CaScNi<sub>2</sub>As<sub>2</sub> (P6<sub>3</sub>/mmc) was studied in r2SCAN, where its arsenic electric field gradient (V<sub>zz</sub>) equals 4.09 ×10²¹ V/m², its η<sub>Q</sub>(As) equals 0.00, its magnitude of the As quadrupole coupling constant equals 30.8 MHz and its highest As NQR frequency equals 15.4 MHz.
CrV<sub>2</sub>O<sub>5</sub> (Cc) was studied in r2SCAN+U, where its chromium electric field gradient (V<sub>zz</sub>) equals 1.33 ×10²¹ V/m², its η<sub>Q</sub>(Cr) equals 0.88, its magnitude of the Cr quadrupole coupling constant equals 4.81 MHz and its highest Cr NQR frequency equals 2.70 MHz.